Calculated properties

the reaction RuCl4* → RuCl3* + Cl* on Ru/Si-terminated CsCl-type RuSi(110) precovered with 4.1 N(CH3)2 per nm² (0.97 nm² cell) was studied in rev-vdW-DF2 (remark: the saddle has no imaginary mode on a rigid slab; the surface itself rearranges; the layer rearranges into a higher form than its reference, and a lower one may exist), where its length of the breaking Ru-Cl bond in the transition state equals 3.09 Å, its transition-state net Bader charge of the adsorbate equals -1.31 e and its zero-point energy contribution to the forward activation barrier equals -0.03 eV.